Simulation summary

Compound  Symmetry  Method  Remark  LaCo2As2–LaCo2Sb2 mixing energy (I4/mmm endmembers as reference) [meV/atom]
AsCo4La2Sb3  Amm2, no. 38  PBEsol+SOC  doubtful: it includes the strain energy of another functional's geometry  1.871
La2Co4SbAs3  Amm2  DFT (LDA)  doubtful: it includes the strain energy of another functional's geometry  9.159